Q: What does r²SCAN+rVV10 give for the etch step (*O)3Si(OH) + HF(g) + H2O(g) → (*O)2SiF(OH) + *OH + H2O(g) (HF breaking the Si-O back bond, with H2O as the proton's relay) on amorphous SiO2 surface bearing 1.4 free OH groups per square nanometer (at the silicon atom originally bound to oxygen at 1.62, 1.64, 1.64 and 1.66 Å, with the 1.66 Å bond being cleaved, 1.45 nm² slab model) (remark: one patch of a glass that a learned potential made; one site of one small amorphous model; the saddle covers only part of the step; the surface is metastable, as it has a lower form)?
A: The zero-point correction to the activation barrier (from the adsorbed state) is -0.01 eV and the zero-point correction to the transition-state energy (relative to the separated reactants) is 0.20 eV.